TiMo2 (Fmmm) by revPBE → density of states within about 0.4 eV of the Fermi level 0.967 states/eV per atom
Zr3TiN2 (Amm2, no. 38) by DFT (r2SCAN) → density of states within about 0.4 eV of the Fermi level 0.479 states/eV per atom
TaNbCo6 (Fm-3m, no. 225) by rev-vdW-DF2 → density of states within about 0.4 eV of the Fermi level 1.025 states/eV per atom
HfZr4N5 (I4/m, no. 87) by DFT (PBEsol) → density of states within about 0.4 eV of the Fermi level 0.324 states/eV per atom
TaN (P-6m2), neutral N vacancy, under -2.4% of biaxial strain in the (0001) plane, 36-atom cell by DFT (r2SCAN) → density of states within about 0.4 eV of the Fermi level 0.143 states/eV per atom
Nb6BC3 (Amm2, no. 38) by DFT (r2SCAN) → density of states within about 0.4 eV of the Fermi level 0.376 states/eV per atom, energy of mixing from Nb3B2 and Nb3C2 in the P4/mbm structure 19.11 meV/atom
Y2PCl3 (P4/mmm), Ge substituting for P, 1 in 4 by DFT (PBEsol) (remark: doubtful) → density of states within about 0.4 eV of the Fermi level 0.189 states/eV per atom
NiSi2 (R-3m), Sb substituting for Si, under -2% of biaxial strain in the (111) plane, 12.5% Sb by DFT (LDA) → density of states within about 0.4 eV of the Fermi level 0.338 states/eV per atom
TaZnB4 (Pmmm), Cd substituting for Zn, 1 in 4 by DFT (PBE) → density of states within about 0.4 eV of the Fermi level 0.185 states/eV per atom
Hf2IrPtSi2 (Pmc21, no. 26), Si_i^0, simulation box of 24 atoms by DFT (r2SCAN) → density of states within about 0.4 eV of the Fermi level 0.303 states/eV per atom
fcc Au, Cu_Au, substituted fraction x = 1/27 by MS2 (remark: doubtful) → density of states within about 0.4 eV of the Fermi level 0.255 states/eV per atom
ZrTiSi4 (P2/c, no. 13), O_i^0, simulation box of 36 atoms by DFT (PBEsol) → density of states within about 0.4 eV of the Fermi level 0.334 states/eV per atom
TiMoTe4 (P-6m2, no. 187) by rev-vdW-DF2 → density of states within about 0.4 eV of the Fermi level 0.414 states/eV per atom
HfCoPt6 (P4/mmm, no. 123) by DFT (PBEsol) → density of states within about 0.4 eV of the Fermi level 1.012 states/eV per atom, largest spin moment on one atom 2.148 μB
HfTiMo2S4Te4 (P3m1, no. 156) by PBE+D3(BJ) → density of states within about 0.4 eV of the Fermi level 0.432 states/eV per atom
fcc Mg, N_i^0, simulation box of 27 atoms by DFT (PBEsol) → density of states within about 0.4 eV of the Fermi level 0.463 states/eV per atom
Ta7TiC8 (Pmmm, no. 47) by DFT (LDA) → density of states within about 0.4 eV of the Fermi level 0.311 states/eV per atom
Co3NiSi8 (Cmmm, no. 65), Vac_Co^0 (site 1 of 2), simulation box of 24 atoms by DFT (LDA) → density of states within about 0.4 eV of the Fermi level 0.278 states/eV per atom
TaNb2C3 (P2/m), neutral C vacancy (site 3 of 4), 24-atom cell by DFT (r2SCAN) → density of states within about 0.4 eV of the Fermi level 0.342 states/eV per atom
Pd3Ni4 (R-3m, no. 166), Li_Pd (next to 3 Ni and 9 Pd), Li doping level: 8.33% by DFT (PBE) → density of states within about 0.4 eV of the Fermi level 1.436 states/eV per atom, spin polarisation near the Fermi level -54.21 %, net spin moment of the cell 13.39 μB, largest spin moment on one atom 0.804 μB
TiMoAl10 (P312) by DFT (r2SCAN) (remark: doubtful) → density of states within about 0.4 eV of the Fermi level 0.449 states/eV per atom
Mg2ZnSi2GeP6 (Cm, no. 8), S_P (next to 1 Ge, 2 Mg and 1 Zn), S doping level: 16.7% by DFT (PBE) → density of states within about 0.4 eV of the Fermi level 0.192 states/eV per atom
Sn2Si4C3Ge3 (P3m1, no. 156), Vac_Sn^0 (4-fold site), simulation box of 36 atoms by DFT (PBEsol) → density of states within about 0.4 eV of the Fermi level 0.241 states/eV per atom
Li6CuAl (P-6m2, no. 187) by PBEsol+D3(BJ) → density of states within about 0.4 eV of the Fermi level 0.355 states/eV per atom
211 MAX phase Nb2AlC, B_C, B doping level: 25% by DFT (LDA) → density of states within about 0.4 eV of the Fermi level 0.376 states/eV per atom
Ti2CSn MAX phase (P63/mmc), under +1.6% of biaxial strain in the (0001) plane (on the ordered crystal's own axes) by DFT (PBEsol) → density of states within about 0.4 eV of the Fermi level 0.479 states/eV per atom
NbWSe2Te2 (P3m1, no. 156), Sb_Te (next to 3 Nb), substituted fraction x = 1/8 by optB88-vdW → density of states within about 0.4 eV of the Fermi level 0.456 states/eV per atom
Ba3CaRu2O9 (P-3m1, no. 164) by AM05 (remark: doubtful) → density of states within about 0.4 eV of the Fermi level 0.563 states/eV per atom
NiCu2 (Immm), neutral C interstitial, 27-atom cell by r²SCAN+rVV10 (remark: doubtful) → density of states within about 0.4 eV of the Fermi level 0.674 states/eV per atom
TaW3Si8 (Fmmm, no. 69), As_Si (next to 5 Si, 1 Ta and 4 W), substituted fraction x = 1/16 by DFT (PBE) → density of states within about 0.4 eV of the Fermi level 0.220 states/eV per atom
AlBSb2 (R3m, no. 160), B_Al^0, simulation box of 28 atoms by SCAN → density of states within about 0.4 eV of the Fermi level 0.036 states/eV per atom
InGa2As2Sb (P3m1), neutral Sb-on-In antisite, 24-atom cell by DFT (PBEsol) → density of states within about 0.4 eV of the Fermi level 0.173 states/eV per atom